Q: What does DFT (r2SCAN) give for the point defect Ag(Zn) in CaZnSb2 (calcium zinc antimonide) (C2/m) (1 in every 8 substituted)?
A: The unit-cell parameter a is 6.088 angstrom, the lattice constant b is 6.090 angstrom, the cell parameter along the c axis is 11.56 angstrom, the avg. dopant–NN distance (8 neighbors) is 2.893 angstrom and the change in average atomic volume is -0.063 %.

Q: What does DFT (r2SCAN) give for Ti2Co3Ge (P63/mmc)?
A: The unit-cell parameter a is 4.819 angstrom and the cell parameter along the c axis is 7.432 angstrom.
When it is measured, a = 4.867, c = 7.59 Å (MgZn2 type, x-ray diffraction).

Q: What does DFT (PBEsol) give for a (001)-cut slab of YIr4Ga6 intermetallic (≈9-Å-thick layer, indices in the ordered crystal's lattice basis)?
A: The unit-cell parameter a is 6.495 angstrom, the mean NN distance is 2.498 angstrom and the distance between the outermost atomic planes is 8.159 angstrom.

Q: What does DFT (r2SCAN) give for WTaAs3 (tungsten tantalum arsenide) (C2/m)?
A: The unit-cell parameter a is 13.77 angstrom, the lattice constant b is 3.332 angstrom, the cell parameter along the c axis is 9.960 angstrom, the calculated density is 10.67 g/cm³, the mean NN distance is 2.531 angstrom and the ∠(a, c) of the conventional cell is 126.6 °.